Simulation summary

the compound HF(H3C)Si–OH was studied in OrbMol (a learned potential, on PBE0 structures), where its Si-O bond energy equals 5.778 eV and its reaction energy with a CF radical equals -2.183 eV. the compound (HO)3Si–OSi(OH)3 was studied in CCSD(T) at the basis limit, where its Si-O bond energy equals 6.529 eV, its ΔE for the reaction with one F atom equals -0.662 eV and its reaction energy with a CF radical equals -1.007 eV. Within B3LYP-D4 (Psi4, basis: jun-cc-pV(Q+d)Z), the compound H2(H3SiO)Si–OH is found to have a Si-O bond energy of 5.413 eV and a reaction energy with a CF radical of -2.012 eV. the compound H2(H3C)Si–OSi(OH)3 was studied in OrbMol (a learned potential, on PBE0 structures), where its Si-O bond energy equals 5.821 eV and its ΔE for the reaction with one F atom equals -0.598 eV. the compound H2FSi–OSiF3 was studied in OrbMol (a learned potential, on PBE0 structures), where its Si-O bond energy equals 6.224 eV and its reaction energy with a CF radical equals -0.909 eV. Within CCSD(T) at the basis limit, the compound H2(HO)Si–OSiF3 is found to have a Si-O bond energy of 6.357 eV and a ΔE for the reaction with one F atom of -0.569 eV. Within OrbMol (a learned potential, on PBE0 structures), the compound F3Si–OCH3 is found to have a Si-O bond energy of 5.372 eV and a ΔE for the reaction with one F atom of -1.438 eV. the compound H3Si–OSiF3 was studied in CCSD(T) at the basis limit, where its Si-O bond energy equals 5.968 eV, its ΔE for the reaction with one F atom equals -0.563 eV and its reaction energy with a CF radical equals -1.009 eV. Within OrbMol (a learned potential, on PBE0 structures), the compound F2(H3C)Si–OSiF3 is found to have a Si-O bond energy of 6.498 eV and a reaction energy with a CF radical of -0.908 eV.